UTl4Te5 (I4/m) was studied in r2SCAN+rVV10, where its mean Bader charge (Tl) equals 0.44 e, its mean Bader charge (U) equals 1.75 e and its mean Bader charge (Te) equals -0.70 e.
Within r2SCAN, CaZnSnF$_{6}$ (P312) is found to have a mean Bader charge (Ca) of 1.67 e, a mean Bader charge (Zn) of 1.51 e, a mean Bader charge (Sn) of 1.69 e and a mean Bader charge (F) of -0.81 e.
Within r2SCAN+rVV10, BaAg$_{2}$GeSeS$_{3}$ (Cm) is found to have a mean Bader charge (Ag) of 0.38 e, a mean Bader charge (Ba) of 1.51 e, a mean Bader charge (Ge) of 1.34 e, a mean Bader charge (Se) of -0.80 e and a mean Bader charge (S) of -0.94 e.
Within r2SCAN+rVV10, AlP$_{3}$N$_{3}$Cl$_{9}$ (Pmn2$_{1}$) is found to have a mean Bader charge (Al) of 2.47 e, a mean Bader charge (P) of 3.35 e, a mean Bader charge (N) of -2.15 e and a mean Bader charge (Cl) of -0.67 e.
FeCuP (P4/nmm) was studied in r2SCAN, where its mean Bader charge (Fe) equals 0.32 e, its mean Bader charge (Cu) equals 0.36 e and its mean Bader charge (P) equals -0.68 e.
Within r2SCAN, Fe4ErB (P6/mmm) is found to have a mean Bader charge (Er) of 1.54 e, a mean Bader charge (Fe) of -0.17 e and a mean Bader charge (B) of -0.85 e.
SnSO$_{4}$ (tin(II) sulfate) (P-1) was studied in r2SCAN+rVV10, where its mean Bader charge (Sn) equals 1.59 e, its mean Bader charge (S) equals 4.08 e and its mean Bader charge (O) equals -1.42 e.
Within r2SCAN, LaPd$_{2}$ZnGa (I-4m2) is found to have a mean Bader charge (La) of 1.62 e, a mean Bader charge (Pd) of -1.00 e, a mean Bader charge (Zn) of 0.19 e and a mean Bader charge (Ga) of 0.19 e.
FrMgSb (P4/nmm) was studied in r2SCAN+rVV10, where its mean Bader charge (Fr) equals 0.68 e, its mean Bader charge (Mg) equals 1.54 e and its mean Bader charge (Sb) equals -2.21 e.
Within r2SCAN+rVV10, Na$_{4}$Sr$_{2}$GeP$_{4}$ (Cc) is found to have a mean Bader charge (Na) of 0.82 e, a mean Bader charge (Sr) of 1.40 e, a mean Bader charge (Ge) of 0.56 e and a mean Bader charge (P) of -1.66 e.
Sr4Ca3 (Immm) was studied in r2SCAN, where its mean Bader charge (Sr) equals 0.61 e and its mean Bader charge (Ca) equals -0.81 e.
ZrFe$_{2}$GeC (Cmcm) was studied in r2SCAN, where its mean Bader charge (Zr) equals 1.87 e, its mean Bader charge (Fe) equals 0.26 e, its mean Bader charge (Ge) equals -0.75 e and its mean Bader charge (C) equals -1.63 e.
Within r2SCAN, CaAu3Sb (P21/c) is found to have a mean Bader charge (Ca) of 1.44 e, a mean Bader charge (Au) of -0.54 e and a mean Bader charge (Sb) of 0.19 e.
Mg$_{2}$CuZn (Cmcm) was studied in r2SCAN, where its mean Bader charge (Mg) equals 1.50 e, its mean Bader charge (Cu) equals -1.00 e and its mean Bader charge (Zn) equals -2.00 e.
YMg$_{2}$ (Fd-3m) was studied in r2SCAN, where its mean Bader charge (Y) equals 1.15 e.
Within r2SCAN, Mg$_{2}$Rh$_{5}$GeB$_{2}$ (P4/mbm) is found to have a mean Bader charge (Mg) of 1.64 e, a mean Bader charge (Rh) of -0.69 e, a mean Bader charge (Ge) of 0.30 e and a mean Bader charge (B) of -0.05 e.